Computed values

According to r²SCAN, pyrochlore scandium pyrosilicate (remark: doubtful: two programs disagree under PBEsol) has a lowest zone-centre optic mode frequency (negative when imaginary) of -26.07 cm-1. At the mBJ level, BTeF in Amm2 (remark: doubtful) shows an electron effective mass of 0.70 mₑ. According to PET-OMat-S (machine-learned potential), AlTlZnSe$_3$Te in P1 has a mean atomic volume of 29 Å³ per atom. At the HSE06 level, lanthanum platinum palladium phosphide (La$_2$PtPdP$_2$) in P-6m2 shows a c$_{33}$ of 155.4 GPa, a c$_{44}$ of 46.07 GPa, a Poisson's ratio ν$_H$ in the Hill approximation of 0.302, an aggregate compressional wave velocity V$_P$ of 4.709 km/s, a speed of sound (shear waves, polycrystal) of 2.509 km/s and a Debye temperature Θ$_D$ from the average sound velocity of 302.6 K. At the r²SCAN level, ordered In$_{0.8}$Ga$_{0.2}$P in Imm2 shows a mean atomic volume of 25 Å³ per atom. At the r²SCAN level, NaIrSe2 in R-3m shows a calculated lowest direct band-gap energy E$_{dir}$ of 1.177 eV. At the GGA-PBEsol level, copper zinc zirconium selenide (Cu$_2$ZnZrSe$_4$) in I-4 shows a bulk modulus of 70 GPa. According to GGA-PBEsol, L12-ordered Pt$_3$Co (ε$_{biax}$ = +1.5% in the (001) plane) has a mean density of states in a window of roughly ±0.2 eV centred on E$_F$ of 1.397 states/eV per atom, a Fermi-surface average of v$_F$ of 3.144 10⁵ m/s, a spin polarisation in the vicinity of the Fermi level of -40.33 %, a highest spin magnetic moment among all atomic sites of 1.972 μB, an energy difference ΔE with respect to the unstrained lattice of 6.284 meV atom⁻¹ and an average of the two in-plane principal stresses (tension taken as positive) of 4.598 GPa. In the lab, unstrained Pt3Co (Cu3Au type, Pm-3m) shows an ordered moment of 1.64 μB (for Co, atomically ordered).